transition-state theory on rev-vdW-DF2//r2SCAN+rVV10 predicts that the reaction C4H9S* + H2O → BuSH + OH* at a full inhibitor layer of butanethiol (bound by BuSH + OH* → C4H9S* + H2O; 3.1 per nm²) on amorphous Ta₂O₅ with 4.7 OH per 100 Å² of surface (A = 1.27 nm², P = 10 Pa) (remark: r2SCAN+rVV10 missed its lab check on layers' densities and losses; one patch of a glass that a learned potential made; the slab has a lower form) has an Arrhenius activation energy of the reaction from the adsorbed state at 250 °C of 0.44 eV, a log10 of the surface reaction rate constant relative to the adsorbed state, k in s⁻¹, T = 250 °C of 8.7, a decadic logarithm of the reverse reaction rate constant, k in s⁻¹, at 250 °C of 9.0, an Arrhenius activation energy for desorption of the gaseous product at 250 °C of 0.62 eV, a log10 of the first-order rate constant for desorption of the gaseous product in s⁻¹ at 250 °C of 12.3 and a log10 of the reactive sticking coefficient at 250 °C of -1.4.

PBEsol ΔSCF on r2SCAN+rVV10 geometries gives a C atom (in C5H7O2; bonded to H and 2 C) of reacted acetylacetone (enol) (split into C5H7O2 (on Zn) and H (on O)) on (0001)-oriented wurtzite-phase ZnO, surface-hydroxylated to 5.6 bridging OH groups/nm² (areal coverage of 0.92 per square nanometer) (remark: the slab has an unscreened polarization field; the slab's own field lowers the top's lines by roughly 0.2 eV against the substrate's; other products may be lower) a binding energy Eb of the carbon 1s level with respect to the vacuum level of the surface without adsorbates (calibrated to one measured line) of 287.89 eV.

HSE06 ΔSCF on r2SCAN+rVV10 geometries predicts that an O atom (bonded to C and Al, and to Zn of the surface) of intact adsorbed AlMe2(OiPr) on bare, unpassivated amorphous InGaZnO₄ (areal coverage of 0.86 per square nanometer) (remark: not checked against measurements; one small patch, and a learned potential made the glass) has an O 1s CLS vs. the central O of C–O–Al in gaseous Me2AlOiPr of 0.55 eV.

DFT-r2SCAN gives an O atom (of a hydroxyl; neighbours Zn at 2.06 Å (which has 5 O), In at 2.17 Å (6 O), In at 2.39 Å (5 O); H at 1.015 Å; 1.01 Å from the defect) at interstitial H (charge -1; as a hydroxyl; nearest metals Zn at 2.4 Å, In at 2.6 Å, In at 2.7 Å, In at 2.7 Å and In at 2.8 Å) in amorphous mixed oxide of indium, gallium and zinc in the atomic proportions 5:1:3 (remark: not checked against measurements; a learned potential made the glass; it may ionize in a larger cell; metals trap two of the electrons, and in HSE06 such forms are almost never as stable as charge +1; without the cell's charged background, about 0.2 eV higher per unit of positive charge; with the core hole its sign may differ) an initial-state O 1s core-level binding energy shift relative to the O average in the defect-free film of 0.06 eV and an initial-state contribution to the O 1s binding energy shift, referenced to the same atom with no defect present of 0.64 eV.

scalar-relativistic ωB97M-V predicts that the Al–Hf pair (neutral atoms, isolated) (lowest-energy state found, with respect to the isolated atoms) (remark: not checked against measurements) has a pair potential V(r) at r = 0.25 Å of 8876.1 eV, a pair potential V(r) at r = 0.3 Å of 5622.7 eV, a pair potential V(r) at r = 0.35 Å of 3739.9 eV, a pair potential V(r) at r = 0.4 Å of 2595.3 eV, a pair potential V(r) at r = 0.45 Å of 1854.0 eV and a pair potential V(r) at r = 0.5 Å of 1345.2 eV.

B3LYP-D4/C-PCM with no outer waters gives [B(HPO₄)(OH)₂]- in aqueous media (trigonal planar, singlet, ligand bound by 1 phosphoryl O, protonated at phosphoryl O; ligand, in any protonation state: phosphate) a bond distance d(O–H) for the H with the most positive atomic charge of 0.972 angstrom, a zero-point vibrational energy of 161.0 kJ/mol and a ligancy of B of 3.

DFT-r2SCAN gives germanium-doped ZrO₂ in the polar Pca2_1 phase, Ge on 6.25% of cation sites ((111)-oriented film at -1% epitaxial strain, biaxial, one Zr₃₀Ge₂O₆₄ special quasirandom structure, uniform switching in which polar layers become spacers and vice versa) (remark: not checked against measurements) an energy barrier for polarization reversal of 12.6 meV per formula unit, an E_reversed − E_initial (dopants fixed in place) of 0.0 meV per formula unit and a spontaneous polarisation along c, taken as half the switched charge of 42.3 μC cm⁻².

optB88-vdW//rev-vdW-DF2 predicts that the reaction Co(Me-amd)2(g) + SiH3CH3(g) → CoSi(s) + HMe-amd(g) + CH3NCNCH3(g) + C2H4(g) + 2 H2(g) (HMe-amd: N,N'-dimethylacetamidine, Me-amd: N,N'-dimethylacetamidinate) (remark: this method missed its lab check, putting depositions too far uphill) has a ΔEel for the reaction of 0.26 eV, a Gibbs free energy change at 200 °C for gaseous reactants and products each at 1 bar of -1.72 eV, a Gibbs free energy change at 300 °C for gaseous reactants and products each at 1 bar of -2.08 eV and a Gibbs free energy change at 400 °C for gaseous reactants and products each at 1 bar of -2.45 eV.

RPBE//rev-vdW-DF2 gives H loss from SiHF₃* to give SiF₃* and H* on the Si-terminated (101̄1) facet of hexagonal-phase MoSi₂ (remark: not checked against measurements) a ΔE of reaction with adsorbates at infinite separation of -0.33 eV.

LAK on r2SCAN geometries predicts that an In atom (neighbours O at 2.05, 2.11, 2.11, 2.19 and 2.55 Å; nearest metal Zn at 3.05 Å; 4.22 Å from the defect) at an O vacancy (charge +1; the missing O was bonded to 1 In, 1 Ga and 1 Zn; nearest metals Ga at 1.7 Å, Zn at 1.9 Å, In at 2.1 Å, In at 3.2 Å and Ga at 3.3 Å) in amorphous mixed oxide of indium, gallium and zinc in the atomic proportions 4:2:3 (remark: not checked against measurements; a learned potential made the glass; the isotropic part lacks core polarization; this form is never the stable one in HSE06) has an a_iso(¹¹⁵In) of 34.0 MHz, a principal value of A(¹¹⁵In) with the smallest magnitude of 32.3 MHz, a principal ¹¹⁵In hyperfine coupling constant of intermediate magnitude of 33.2 MHz and a principal hyperfine parameter Aii of ¹¹⁵In (largest in magnitude) of 36.6 MHz.

ωB97X-D3(BJ) predicts that the reaction MoOCl₃(g) + SiH₄(g) → MoO(SiH₃)Cl₂(g) + HCl(g) has a Mo–Cl interatomic distance for the bond that reacts in the first reactant of 2.24 angstrom, a Mayer bond index for the Mo-Cl bond that reacts in the first reactant of 1.09, a net charge on the Mo atom in reactant 1 by Hirshfeld partitioning of 0.76 e, a length of the reacting H–Si bond in the second reactant of 1.48 angstrom and a Mayer bond order of the reacting H-Si bond in the second reactant of 0.96.

scalar-relativistic CCSD(T) gives an isolated pair of neutral Zn atoms (lowest electronic state found, head-on collision, by centre-of-mass energy) (remark: not checked against measurements) a minimum approach distance at an energy of 1 eV of 2.160 angstrom, a minimum approach distance at an energy of 3 eV of 1.853 angstrom, a minimum approach distance at an energy of 10 eV of 1.534 angstrom, a minimum approach distance at an energy of 30 eV of 1.265 angstrom, a minimum approach distance at an energy of 100 eV of 1.005 angstrom and a minimum approach distance at an energy of 300 eV of 0.781 angstrom.

RPBE predicts that aluminum substituting for cobalt at the Σ5 (310)[001] symmetric tilt grain boundary in fluorite CoSi₂ (one impurity atom per 0.89 nm²) (remark: not checked against measurements) has a solute binding energy at the most stable site relative to a substitutional site in bulk CoSi₂, negative if bound of -1.96 eV.

HSE06 ΔSCF on r2SCAN+rVV10 geometries predicts that an F atom (in C4F6; bonded to C; F-C 1.37 Å; one of 3 alike) of reacted hexafluorobutadiene (turned into C5H3F6 (with CH3 from the slab, on Si)) on CH₃-terminated α-cristobalite SiO₂(101) (4.9 Si-CH₃/nm²) (areal coverage of 0.61 per square nanometer) (remark: its lab check passed, but had no case like this; other products may be lower) has a binding energy Eb of the fluorine 1s level with respect to the vacuum level of the surface without adsorbates (calibrated to one measured line) of 692.05 eV.

r2SCAN ΔSCF on r2SCAN+rVV10 geometries predicts that a surface N atom (bonded to H and Al, and to C of the adsorbate; accepting 2 H bonds from N, donating an H bond to N; level with the adsorbate-free surface's top heavy atom; one of 2 alike) beside reacted hexafluorobutadiene (split into C4HF5 (with H from the slab, on N) and F (with no bond to the surface)) on (0001) face of AlN with three quarters of its outermost aluminum atoms bound to NH₂ and the remainder to NH₃ (areal coverage of 1.00 per square nanometer) (remark: its lab check passed, but had no case like this; the slab has an unscreened polarization field; the slab's own field lowers the top's lines by roughly 0.55 eV against the substrate's; other products may be lower) has a binding energy Eb of the nitrogen 1s level with respect to the vacuum level of the surface without adsorbates (calibrated to one measured line) of 401.82 eV, a ΔEB(N 1s) relative to the substrate line of 1.12 eV and an initial-state component of the N 1s binding energy shift with respect to the substrate line of 0.30 eV.

r2SCAN-D4//ωB97X-D3(BJ) gives the gas-phase ion-pair formation e⁻ + CH2C≡CH → C2H⁻ + CH2⁺ + e⁻ (parent molecule: propargyl radical) (remark: not checked against measurements) a thermochemical threshold Eth(0 K) of 14.00 eV.

DFT-HSE06 predicts that monoclinic Hf₀.₂₅Zr₀.₇₅O₂ (P21/c) with uncompensated O vacancies on 4.69% of O sites (stress-free, Zr₂₄Hf₈O₆₁ SQS supercell, one configuration) (remark: not checked against measurements) has an εr^S (static, mean) of 18.7, an average ion-clamped dielectric constant ε∞ of 5.09, a smallest principal component of the clamped static dielectric tensor of 15.5, an intermediate principal component of the static permittivity tensor (clamped) of 19.4 and a highest principal component of the static clamped-strain permittivity of 21.3.

RPBE on rescaled r2SCAN geometries gives the bound vacancy–phosphorus pair in Ru [P6₃/mmc, no. 194] (equilibrated vacancies, P_PH₃ = P_H₂ = 1 bar, provided no compound phase forms) (remark: not checked against measurements; beyond the dilute limit, so only a formal value) a log₁₀ solubility of P (P/host atomic ratio) at 400 °C of -1.2 and a log₁₀ solubility of P (P/host atomic ratio) at 800 °C of 0.2.

LAK on r2SCAN geometries gives an In atom (neighbours O at 2.04, 2.05, 2.07 and 2.17 Å; nearest metal Zn at 2.92 Å; 2.27 Å from the defect) at an O vacancy (charge +1; the missing O was bonded to 1 In and 2 Zn; nearest metals Zn at 1.9 Å, Zn at 1.9 Å, In at 2.3 Å, Zn at 2.8 Å and Zn at 3.1 Å) in amorphous mixed oxide of indium, gallium and zinc in the atomic proportions 5:1:6 (remark: a learned potential made the glass; it may ionize in a larger cell; this form is never the stable one in HSE06) a spin-up minus spin-down s-electron count in the atomic PAW sphere of 0.005 electrons, a p-projected spin density integrated over the atomic PAW sphere of 0.006 electrons and a nd↑ − nd↓ in the atom's PAW sphere of 0.005 electrons.

optB88-vdW//r2SCAN+rVV10 gives the reaction MoOCl4 → MoOCl3* + Cl* at a full inhibitor layer of butanethiol (bound by BuSH → C4H9S* + ½ H2; 5.6 per nm²) on clean (100)-oriented TiN surface (slab cell with a surface area of 1.78 nm²) (remark: not checked against measurements; from a constrained structure, not a true saddle; its electronic state is in doubt; the inhibitors move aside, over an unknown barrier; the reference layer relaxed to a lower form) an energy of the transition state with respect to the separated reactants of 1.42 eV and a change in transition-state energy on inhibition, inhibited minus uninhibited, most favourable site on each surface of 6.18 eV.

HSE06 on r2SCAN+rVV10 geometries predicts that Zn/Si co-substituted wurtzite AlN with cation-site fractions of 16.7% Zn and 16.7% Si (stress-free, one Al₃₂Zn₈Si₈N₄₈ SQS, homogeneous ferroelectric reversal along the path through the layered-hexagonal nonpolar reference) has a theoretical bandgap energy (at the transition state) of 3.5 eV.

RPBE//rev-vdW-DF2 gives MoO2Br2 adsorbed on Mo(110) precovered with 7.1 NH per nm² (1.12 nm² cell) (remark: the same calculation in rev-vdW-DF2 missed its lab check on clean surfaces; the layer rearranges into a higher form than its reference, and a lower one may exist; the layer has a lower arrangement that the search missed; the search may have missed a lower arrangement of the layer) an adsorption energy E_ads (negative = bound) of -2.57 eV.

r2SCAN-D4//PBE0-D3(BJ) gives the gas-phase reaction ScMe3 + H2O → ScMe2(OH) + CH4 (remark: not checked against measurements) an enthalpy of reaction at 298 K of -198.9 kJ/mol.

optB88-vdW//rev-vdW-DF2 predicts that the reaction Al(CH3)3F* → Al(CH3)3* + F* on Al-terminated RuAl(100) precovered with 16.7 F per nm² (1.07 nm² cell) (remark: this method puts whole depositions too far uphill; the surface itself rearranges; an adsorbed state may be short-lived; the search may have missed a lower arrangement of the layer) has a ΔE of reaction with adsorbates at infinite separation of 0.06 eV.